HSE06-D3(BJ)//r2SCAN+rVV10 predicts that the reaction La(NMe2)2* + Cl* + HNMe2(g) → La(NMe2)3* + HCl(g) at a top La atom (originally bonded to 8 Cl) on LaCl3(10-10) facet (periodic surface cell, 1.96 nm² in area) (remark: not checked against measurements; a state may be metastable) has a ΔE of ligand uptake of 1.97 eV.

ωB97M-V//r2SCAN+rVV10 predicts that the reaction Ga* + F* + SiH4(g) → GaH* + SiH3F(g) at a top Ga atom (originally bonded to 5 F) on GaF3(01-12) at its fivefold site (periodic surface cell, 2.01 nm² in area) (remark: not checked against measurements; a state may be metastable) has a ΔE of ligand uptake of 0.19 eV.

r2SCAN+rVV10 predicts that the reaction Zr(CH3COO)* + F* + CH3COOH(g) → Zr(CH3COO)2* + HF(g) at a top Zr atom (originally bonded to 6 F; already out on the surface, 6.4 Å from its lattice site) on fluorinated monoclinic ZrO2(-111), with 18.0 F per nm² (in a rebuilt form of the surface, 1.33 nm² cell) (remark: not checked against measurements; the surface has many rebuilt forms, and lower ones may exist; the surface is metastable, as it has a lower form) has a ΔE of ligand uptake of -0.55 eV.

r2SCAN+rVV10 gives the reaction Ga* + Hacnac(g) → Ga(acnac)* + H* (on O) (acnac = 4-iminopent-2-en-2-olate) at a top Ga atom (originally bonded to 3 O) on bare (010) face of beta-phase Ga2O3 (periodic surface cell, 1.37 nm² in area) (remark: not checked against measurements; the surface is metastable, as it has a lower form) a ΔE of ligand uptake of -3.94 eV.

RPBE//r2SCAN+rVV10 predicts that the reaction W(CO)5* + CO(g) → W(CO)6* at the added W atom (originally bonded to 4 W) on W(110) with an adatom (1.77 nm² cell) (remark: not checked against measurements; a state may be metastable) has a ΔE of ligand uptake of -0.58 eV.

RPBE//r2SCAN+rVV10 gives the reaction CrCl* + F* + HCl(g) → CrCl2* + HF(g) at a top Cr atom (originally bonded to 5 F) on CrF3(01-12) at its fivefold site (periodic surface cell, 1.27 nm² in area) (remark: not checked against measurements; a state may be metastable) a ΔE of ligand uptake of 0.41 eV.

r2SCAN+rVV10 predicts that the reaction GaBr* + F* + SiBr4(g) → GaBr2* + SiFBr3(g) at a top Ga atom (originally bonded to 3 N and 3 F) on GaN(0001) with 0.75 ML F (relative to top-layer Ga) (periodic surface cell, 1.40 nm² in area) (remark: not checked against measurements; a state may be metastable; the polar slab has an unscreened field) has a ΔE of ligand uptake of -1.11 eV.

RPBE//r2SCAN+rVV10 predicts that the reaction Cu(N2H4)* + N2H4(g) → Cu(N2H4)2* at a top Cu atom (originally bonded to 3 Cl) on CuCl(110) facet (periodic surface cell, 1.60 nm² in area) (remark: not checked against measurements; the whole slab distorted, so it may not be the real surface) has a ΔE of ligand uptake of -0.38 eV.